Calculated properties

gas-phase dissociative ionization e⁻ + SiH2Ph → SiHPh⁺ + H + 2 e⁻ by ωB97M-V//ωB97X-D3(BJ) (remark: not checked against measurements) -> Eth (thermochemical, 0 K) 10.58 eV
gas-phase dissociative ionization e⁻ + Sn(CH2tBu)Cl3 → SnCl3⁺ + CH2tBu + 2 e⁻ by B2GP-PLYP-D3(BJ)//ωB97X-D3(BJ) (remark: not checked against measurements) -> Eth (thermochemical, 0 K) 11.58 eV
the gas-phase ion-pair formation e⁻ + Si(NMe2)4 → Si(NMe2)3⁺ + NMe2⁻ + e⁻ by PBE0-D3(BJ)//ωB97X-D3(BJ) (remark: not checked against measurements) -> Eth (thermochemical, 0 K) 8.57 eV
gas-phase dissociative ionization e⁻ + SeH(NHMe) → Se(NHMe) + H⁺ + 2 e⁻ by r2SCAN-D4//ωB97X-D3(BJ) (remark: not checked against measurements) -> Eth (thermochemical, 0 K) 16.26 eV